First-principles data

A complex of chlorine on the oxygen site and a fluorine interstitial defect (Cl(O)–F(i)) in monoclinic zirconia (space group P21/c, monoclinic) (charge -1, spin 1/2, on the O site with 3 Zr at a mean 2.09 Å, about C1 symmetry, nucleus: Zr with 7 O at 2.05 to 2.28 Å, 5.63 Å from the atom with the most spin) was studied in PBEsol on HSE06 geometries (remark: not checked against measurements), where its quadrupole coupling eQVzz/h of ⁹¹Zr equals -23.1 MHz.

A complex of tungsten on the hafnium site and yttrium on the hafnium site (W(Hf)–Y(Hf)) in ordered Hf0.5Zr0.5O2 (space group Pc, monoclinic) (polar orthorhombic phase, Hf and Zr in alternate (001) planes, charge 0, spin 1/2, about C1 symmetry, nucleus: Zr with 7 O at 2.02 to 2.27 Å, 3.41 Å from the atom with the most spin) was studied in r2SCAN on HSE06 geometries (remark: not checked against measurements; the sign means little, as η is near 1), where its quadrupole coupling eQVzz/h of ⁹¹Zr equals 23.2 MHz.